First-principles data

crystal; space group; system; theory; remark; result; measured
MnGaGe; P4/nmm; -; SOGGA; -; "density of states within about 0.2 eV of the Fermi level 0.643 states/eV per atom; spin polarisation near the Fermi level -52.28 %; largest spin moment on one atom 1.774 μB"; ordered moment 1.66 μB (Cu2Sb type, for Mn, M(I) site)
Sc₃AlN₄; R3̄m; -; DFT-PBEsol; -; energy relative to the P2/m order -36.93 meV/atom; -
HfPdAgAl; P4₂/mmc; -; DFT (r2SCAN); -; "density 10.30 g/cm³; mean distance to the nearest neighbour 2.802 Å"; -
Pt₂Ge₂TeSe; P2₁; -2% uniaxial strain along [010]; DFT (r2SCAN); -; "energy relative to the unstrained cell 5.917 meV/atom; uniaxial stress, positive in tension -4.755 GPa"; -
LaIrPb2; Cmcm; -; r2SCAN+rVV10+SOC; -; density of states within about 0.2 eV of the Fermi level 0.517 states/eV per atom; -
Sr₄Al₅La; P4/mmm; -; SOGGA; -; energy of formation -0.1 eV/atom; -
Nb₂Ti₃Mo₄; P3̄m1; -; TASK; -; theoretical band gap 0.0 eV; -
TiMnCo₆; P4/mmm; +0.5% biaxial strain in the (001) plane; DFT (r2SCAN); doubtful; "density of states within about 0.2 eV of the Fermi level 0.694 states/eV per atom; spin polarisation near the Fermi level -58.27 %; largest spin moment on one atom 3.340 μB"; -
SrRuO₃ (monostrontium ruthenate); I4/mcm; -; SevenNet-0 (machine-learned potential); -; energy of formation -1.8 eV/atom; -
BaSrCa2Bi2O; I4mm; -; SevenNet-l3i5 (machine-learned potential); -; volume 31 Å³/atom; -
Nb5W4Co; P4/mmm; -3% biaxial strain in the (100) plane; SevenNet-0 (machine-learned potential); not the ground state; volume 16 Å³/atom; -
TiFePt₂; I4/mmm; -; DFT-PBEsol; -; lowest optical phonon at the zone centre (negative if imaginary) 106.3 cm⁻¹; -
Sr4Ga3Si; Pmm2; -; DFT (r2SCAN); -; density of states within about 0.2 eV of the Fermi level 0.674 states/eV per atom; -
CsRbK₂Ca₄P₄; I4mm; -; SevenNet-l3i5 (machine-learned potential); -; lowest optical phonon at the zone centre (negative if imaginary) 31.34 cm⁻¹; -
monoclinic calcium acetylide-II; -; -; rMS-RPBEl; doubtful: it includes the strain energy of another functional's geometry; energy of formation -0.1 eV/atom; CaC2 (α): formation enthalpy -62.8 kJ/mol (298 K)
NbRu₄Ge₃; Pmmm; -; PBEsol+SOC; -; density of states within about 0.2 eV of the Fermi level 0.409 states/eV per atom; -